{"formula": "WMo", "sg": "Cmmm", "case": "(100) surface, 11.1 Å film", "xc": "vdW-DF-cx", "average DOS within approximately ±0.2 eV of the Fermi level [states/eV per atom]": 0.899}
{"formula": "ZrN (zirconium nitride)", "case": "film with its surfaces parallel to the (10-10) planes, approximately 8 Å thick", "xc": "PBEsol", "average DOS within approximately ±0.2 eV of the Fermi level [states/eV per atom]": 0.383}
{"formula": "NiSb2", "sg": "Pnnm", "xc": "LDA", "average DOS within approximately ±0.2 eV of the Fermi level [states/eV per atom]": 0.436}
{"formula": "hcp yttrium", "case": "(10-11) surface, 8.2 Å thin film", "xc": "WC", "average DOS within approximately ±0.2 eV of the Fermi level [states/eV per atom]": 2.202}
{"formula": "AlCu", "sg": "C2/m", "case": "(100) surface, 11.3 Å thin film", "xc": "r²SCAN", "remark": "doubtful", "average DOS within approximately ±0.2 eV of the Fermi level [states/eV per atom]": 0.353}
{"formula": "ordered Ta0.5Nb0.5C", "sg": "R-3m", "case": "(10-10) surface, 5.5 Å thin film", "xc": "PBE", "average DOS within approximately ±0.2 eV of the Fermi level [states/eV per atom]": 0.385}
{"formula": "RuB2 (ruthenium diboride)", "sg": "Pmmn", "xc": "PBE", "average DOS within approximately ±0.2 eV of the Fermi level [states/eV per atom]": 0.211}
{"formula": "ordered CoSi0.25Ge0.75", "sg": "Cm", "case": "(010) surface, 9.1 Å thin film", "xc": "PBE", "average DOS within approximately ±0.2 eV of the Fermi level [states/eV per atom]": 0.753}
{"formula": "PtNiAl3", "sg": "P3m1", "case": "(11-20) surface, 8.3 Å thin film", "xc": "PBEsol", "average DOS within approximately ±0.2 eV of the Fermi level [states/eV per atom]": 0.346}
{"formula": "Se", "sg": "Pbam", "case": "(110) surface, 10.9 Å film", "xc": "PBEsol", "remark": "doubtful", "average DOS within approximately ±0.2 eV of the Fermi level [states/eV per atom]": 0.423}
{"formula": "dhcp Al", "sg": "P63/mmc", "case": "(0001) surface, 4.7 Å film", "xc": "PBEsol", "remark": "doubtful", "average DOS within approximately ±0.2 eV of the Fermi level [states/eV per atom]": 0.468}
{"formula": "AuCd", "sg": "R-3m", "case": "(11-20) surface, 7.5 Å thin film", "xc": "optB88-vdW", "average DOS within approximately ±0.2 eV of the Fermi level [states/eV per atom]": 0.416}